Calculated properties

When the recoil ejection of F from the surface of initially bare Ge(100), with buckled dimers (p(2×2)), then modified (added F: 4.7 per nm²) (kick along the outward normal to the F atom, which has 1 F-Ge bond to the surface and is outermost, 1.28 nm² cell at 0 K) is calculated with HSE06 on r2SCAN geometries (remark: the same calculation in r2SCAN missed its lab check on differences between elements' cohesive energies), the frozen-atom removal energy (to take neutral F far away with every atom frozen) is 4.56 eV.
We ran r2SCAN+rVV10 on r2SCAN geometries on the recoil ejection of H from the surface of (100) silicon substrate, originally bare with buckled dimers in a p(2×2) pattern, that has taken up 1.7 × 10¹⁴ HBr/cm² (H coordinated to 1 Si of the surface, topmost atom 0.64 Å higher, H kicked straight out along the normal, lateral cell area 1.18 nm², 0 K) (remark: the same calculation in r2SCAN missed its lab check on differences between elements' cohesive energies) and found that its frozen-atom removal energy (to take neutral H far away with every atom frozen) is 3.51 eV.
We ran HSE06 on r2SCAN geometries on the recoil ejection of ZrF from the surface of m-ZrO2(-111) surface, modified from bare by replacing O with 2 F (10.5 nm⁻²) (collective outward-normal kick to ZrF including bridging ligands, 3 Zr-O, 4 Zr-F and 1 F-Zr surface bonds, Zr 4.33 Å below the highest atom, 1.33 nm² cell, 0 K) (remark: not checked against measurements) and found that its frozen-atom removal energy (to take neutral ZrF far away with every atom frozen) is 21.48 eV.
We ran r2SCAN+rVV10 on r2SCAN geometries on the recoil ejection of HfF4 from the surface of rearranged form of amorphous HfO2 with F (kick along the outward normal to the group HfF4 as a whole with ligands that it shared with its neighbours, which has 2 Hf-O and 3 F-Hf bonds to the surface and whose Hf lies 1.90 Å below the highest atom, 1.19 nm² cell at 0 K) (remark: not checked against measurements; a learned potential made the glass) and found that its frozen-atom removal energy (to take neutral HfF4 far away with every atom frozen) is 13.37 eV.
We ran RPBE on r2SCAN geometries on the recoil ejection of O from the surface of initially bare Al(100), then modified (added O: 3.1 per nm²) (kick along the outward normal to the O atom, which has 3 O-Al bonds to the surface and is outermost, 1.27 nm² cell at 0 K) (remark: the same calculation in r2SCAN missed its lab check on differences between elements' cohesive energies) and found that its frozen-atom removal energy (to take neutral O far away with every atom frozen) is 7.33 eV.
We ran PBEsol on r2SCAN geometries on the recoil ejection of O from the surface of (111)-oriented copper with 9.1 × 10¹⁴ oxygen atoms/cm² added to its bare surface (outward normal impulse on an outermost oxygen atom bound to the surface via 3 copper neighbors, 0.66 nm² simulation cell at 0 K) (remark: the same calculation in r2SCAN missed its lab check on differences between elements' cohesive energies) and found that its frozen-atom removal energy (to take neutral O far away with every atom frozen) is 6.87 eV.
We ran PBEsol on r2SCAN geometries on the recoil ejection of SiCl from the surface of SiO2 α-cristobalite (101) with 4.9 Q3 silanols per nm², subsequently modified by adding 0.6 HCl per nm² (entire SiCl fragment knocked perpendicularly away from the surface, initially held by 3 Si–O bonds with its Si atom 3.51 Å lower than the highest atom, lateral cell area 1.63 nm², 0 K) (remark: not checked against measurements) and found that its frozen-atom removal energy (to take neutral SiCl far away with every atom frozen) is 16.05 eV.
We ran r2SCAN meta-GGA on the recoil ejection of MoO from the surface of monolayer of MoS2, then modified (S replaced by 2 O: 2.9 per nm²) (collective outward surface-normal kick of MoO, 1 Mo-S and 3 Mo-O substrate bonds, Mo 1.53 Å below the highest atom, 1.40 nm² cell, 0 K) (remark: not checked against measurements) and found that its frozen-atom removal energy (to take neutral MoO far away with every atom frozen) is 9.83 eV.
We ran PBEsol on r2SCAN geometries on the recoil ejection of Al from the surface of clean AlN(10-10) (aluminum at a depth of 0.76 Å from the slab's highest atom, attached through 4 Al–N bonds, recoiling perpendicularly outward, 0 K, 0.93 nm² cell) (remark: not checked against measurements) and found that its frozen-atom removal energy (to take neutral Al far away with every atom frozen) is 14.04 eV.
When the recoil ejection of O from the surface of initially bare cubic TaN(100), then modified (added O: 1.3 per nm²) (PKA: outermost O with 1 O–Ta bond to the surface, direction: outward normal, cell: 0.77 nm², temperature: 0 K) is calculated with PBEsol on r2SCAN geometries (remark: not checked against measurements), the frozen-atom removal energy (to take neutral O far away with every atom frozen) is 9.29 eV.
We ran r2SCAN+rVV10 on r2SCAN geometries on the recoil ejection of Ru from the surface of Ru(0001), with a full layer of H in fcc hollows (kick along the outward normal to the Ru atom, which has 9 Ru-Ru and 3 Ru-H bonds to the surface and lies 1.04 Å below the highest atom, 1.01 nm² cell at 0 K) (remark: the same calculation in r2SCAN missed its lab check on differences between elements' cohesive energies) and found that its frozen-atom removal energy (to take neutral Ru far away with every atom frozen) is 8.65 eV.
We ran RPBE on r2SCAN geometries on the recoil ejection of Co from the surface of clean Co(0001) (0 K, 0.63 nm² cell, outermost Co kicked outward along the normal, 9 Co-Co bonds to the surface) (remark: the same calculation in r2SCAN missed its lab check on differences between elements' cohesive energies) and found that its frozen-atom removal energy (to take neutral Co far away with every atom frozen) is 5.46 eV.
When the recoil ejection of Mo from the surface of clean Mo(211) (outward normal recoil of Mo (12 Mo-Mo surface bonds, depth 1.05 Å below the top atom), cell area 0.97 nm², 0 K) is calculated with r2SCAN+rVV10 on r2SCAN geometries (remark: the same calculation in r2SCAN missed its lab check on differences between elements' cohesive energies), the frozen-atom removal energy (to take neutral Mo far away with every atom frozen) is 8.78 eV.
When the recoil ejection of AlF from the surface of fluorinated α-Al2O3(0001), with 5.1 terminal F and 5.1 bridging F per nm² (kick along the outward normal to the group AlF as a whole with ligands that it shared with its neighbours, which has 5 Al-O and 2 F-Al bonds to the surface and whose Al lies 3.24 Å below the highest atom, 1.37 nm² cell at 0 K) is calculated with HSE06 on r2SCAN geometries (remark: not checked against measurements), the frozen-atom removal energy (to take neutral AlF far away with every atom frozen) is 14.34 eV.
We ran PBEsol on r2SCAN geometries on the recoil ejection of Cl from the surface of Si0.5Ge0.5(100)-(2×1) fully H-terminated on the dimers, with 3.3 Cl per nm² on former H sites (PKA: outermost Cl with 1 Cl–Si bond to the surface, direction: outward normal, cell: 1.22 nm², temperature: 0 K) (remark: not checked against measurements) and found that its frozen-atom removal energy (to take neutral Cl far away with every atom frozen) is 4.42 eV.
We ran RPBE on r2SCAN geometries on the recoil ejection of TiH from the surface of initially bare TiN(100), then modified (added H: 2.8 per nm²) (kick along the outward normal to the group TiH as a whole, which has 5 Ti-N bonds to the surface and whose Ti lies 1.74 Å below the highest atom, 0.71 nm² cell at 0 K) (remark: not checked against measurements) and found that its frozen-atom removal energy (to take neutral TiH far away with every atom frozen) is 7.80 eV.
We ran r2SCAN meta-GGA on the recoil ejection of GaF from the surface of reconstructed amorphous InGaZnO4 with OH, then OH replaced by F at 6.9 per nm² (kick along the outward normal to the group GaF as a whole with ligands that it shared with its neighbours, which has 3 Ga-O, 1 Ga-F and 1 F-In bonds to the surface and whose Ga lies 1.70 Å below the highest atom, 1.16 nm² cell at 0 K) (remark: not checked against measurements; a learned potential made the glass) and found that its frozen-atom removal energy (to take neutral GaF far away with every atom frozen) is 9.38 eV.
We ran RPBE on r2SCAN geometries on the recoil ejection of SiH from the surface of H-terminated 4H-SiC(0001) with one H bonded to every topmost Si (kick 50° from the outward normal at a random open azimuth to the group SiH as a whole, which has 3 Si-C bonds to the surface and whose Si lies 1.49 Å below the highest atom, 0.98 nm² cell at 0 K) (remark: not checked against measurements) and found that its frozen-atom removal energy (to take neutral SiH far away with every atom frozen) is 9.41 eV.
We ran r2SCAN meta-GGA on the recoil ejection of O from the surface of (110)-oriented tungsten with 10.6 × 10¹⁴ oxygen atoms/cm² added to its bare surface (outward normal impulse on an outermost oxygen atom bound to the surface via 3 tungsten neighbors, 0.85 nm² simulation cell at 0 K) (remark: this method missed its lab check on differences between elements' cohesive energies) and found that its frozen-atom removal energy (to take neutral O far away with every atom frozen) is 7.08 eV.
When the recoil ejection of F from the surface of fluorinated bixbyite In2O3(111) (3.4 bridging F nm⁻²) (outward normal impulse on an outermost fluorine atom bound to the surface via 2 indium neighbors, 1.78 nm² simulation cell at 0 K) is calculated with RPBE on r2SCAN geometries (remark: not checked against measurements), the frozen-atom removal energy (to take neutral F far away with every atom frozen) is 4.61 eV.
We ran PBEsol on r2SCAN geometries on the recoil ejection of Ga from the surface of clean In0.5Ga0.5As(110) (gallium at a depth of 0.84 Å from the slab's highest atom, attached through 3 Ga–As bonds, recoiling perpendicularly outward, 0 K, 1.46 nm² cell) (remark: not checked against measurements) and found that its frozen-atom removal energy (to take neutral Ga far away with every atom frozen) is 6.08 eV.